Calculated properties

Q: What does transition-state theory on r²SCAN+rVV10 give for Mo(CO)6 adsorbed on F-terminated amorphous HfO<sub>2</sub> (6.7 F nm⁻²) (1.19 nm² periodic slab model) (remark: not checked against measurements; includes a rearrangement of the surface; one patch of a glass that a learned potential made; the slab has a lower form)?
A: The Arrhenius activation energy of molecular desorption (250 °C) is 0.86 eV, the log10 of the prefactor of molecular desorption in s⁻¹ (250 °C) is 17.6, the log10 of the rate constant of molecular desorption in s⁻¹ (150 °C) is 7.3, the log10 of the rate constant of molecular desorption in s⁻¹ (250 °C) is 9.3, the log10 of the rate constant of molecular desorption in s⁻¹ (350 °C) is 10.6 and the log10 of the rate constant of molecular desorption in s⁻¹ (450 °C) is 11.5.

Task: estimate the transition-state theory on rev-vdW-DF2//r²SCAN+rVV10 result for HfCl4 adsorbed on a full inhibitor layer of phenylphosphonic acid (bound by PhPO3H2 + OH* → PC6H6O3* + H2O; 3.4 per nm²) on amorphous SiO<sub>2</sub> with 4.1×10¹⁴ OH/cm² (1.45 nm² periodic slab model) (remark: not checked against measurements; one patch of a glass that a learned potential made; the slab has a lower form; with estimated vibrations).
Answer: Arrhenius activation energy of molecular desorption (250 °C) 1.16 eV, log10 of the rate constant of molecular desorption in s⁻¹ (150 °C) 4.2, log10 of the rate constant of molecular desorption in s⁻¹ (250 °C) 6.8 and log10 of the rate constant of molecular desorption in s⁻¹ (350 °C) 8.6

Q: What does transition-state theory on r²SCAN+rVV10 give for bis(ethylcyclopentadienyl)ruthenium adsorbed on a full inhibitor layer of aniline (bound by aniline → C6H6N* + H*; 2.7 per nm²), less one molecule per cell, on unpassivated (010)-oriented NiSi (Pnma axes, with b the smallest lattice constant) (1.13 nm² periodic slab model) (remark: not checked against measurements; crowded by its periodic images; the slab has a lower form; with estimated vibrations)?
A: The Arrhenius activation energy of molecular desorption (250 °C) is 1.14 eV, the log10 of the prefactor of molecular desorption in s⁻¹ (250 °C) is 18.2, the log10 of the rate constant of molecular desorption in s⁻¹ (150 °C) is 4.7, the log10 of the rate constant of molecular desorption in s⁻¹ (250 °C) is 7.3 and the log10 of the rate constant of molecular desorption in s⁻¹ (350 °C) is 9.0.

Q: What does transition-state theory on rev-vdW-DF2//r²SCAN+rVV10 give for bis(ethylcyclopentadienyl)ruthenium adsorbed on a full inhibitor layer of FC6H4NH2 (bound by FC6H4NH2 → C6H5NF* + ½ H2; 2.5 per nm²) on clean (0001) surface of ruthenium (1.57 nm² periodic slab model) (remark: not checked against measurements; with estimated vibrations)?
A: The Arrhenius activation energy of molecular desorption (250 °C) is 0.64 eV, the log10 of the rate constant of molecular desorption in s⁻¹ (150 °C) is 10.6, the log10 of the rate constant of molecular desorption in s⁻¹ (250 °C) is 12.1 and the log10 of the rate constant of molecular desorption in s⁻¹ (350 °C) is 13.1.